Computed values

formula; space group; system; method; result
Ni3Cd3Se4; Pm; -; DFT-r2SCAN; density of states within about 0.2 eV of the Fermi level 0.460 states/eV per atom
Sr2Ru2N3F3; Fmm2; -; AM05; computed band gap 0.00 eV
CaCeCoO4; Aem2; -; DFT (LDA); net magnetic moment 0.00 μB/atom
Rb4PtPd; R-3m; on the lattice of K4PtPd; DFT-PBEsol; "shear modulus (Hill average) 6.25 GPa; Young's modulus (Hill average) 17.03 GPa; elastic constant C11 28.77 GPa; elastic constant C12 16.19 GPa; elastic constant C13 17.48 GPa"